formula & symmetry & case & theory & remark & result & expt. \\
\hline
pyrite-type SnO$_{2}$ & Pa-3, No. 205 & -0.5% uniaxial strain along [111] & DD-RSH-CAM & - & computed bandgap energy 3.8 eV & unstrained SnO2 (tetragonal): band gap 3.6 eV (bulk value) \\
AlWO$_{4}$ & C2/m, No. 12 & +1% biaxial strain in the (001) plane & r2SCAN & without LO-TO splitting & ω$_{max}$(Γ) 885 cm⁻¹ & - \\
YWO4 & Cmmm & - & r2SCAN & - & distance from oxygen to the furthest atom in its first coordination sphere 2.414 Å & - \\
ordered Sn$_{0.5}$SiGe$_{1.5}$N$_{4}$ & Pm, No. 6 & - & mBEEF & - & V/N 12 Å^3/atom & - \\
FeAgNaBr$_{4}$ & P2/m, No. 10 & - & HISS & - & net spin moment 0.6 Bohr magnetons per atom & - \\
Cd$_{2}$SiTe$_{4}$ & I-42m, No. 121 & - & MACE-MPA-0+D3(BJ) (machine-learned potential) & - & elastic stiffness c44 16.49 GPa; Poisson's ratio (Voigt–Reuss–Hill average) 0.333; polycrystalline longitudinal sound velocity 2.763 km/s; transverse wave speed c$_{T}$ in a polycrystalline solid 1.381 km/s; θ$_{D}$ from elastic constants 143.2 K & - \\
InHf$_{4}$LiC$_{2}$ & P-6m2, No. 187 & - & LDA & doubtful: it includes the strain energy of another functional's geometry & enthalpy of formation -0.6 eV per atom & - \\
MoPd & Pmma & - & PBEsol & - & electron-phonon coupling strength λ 0.447; electronic mean free path ℓ at 300 K 5.041 nm & - \\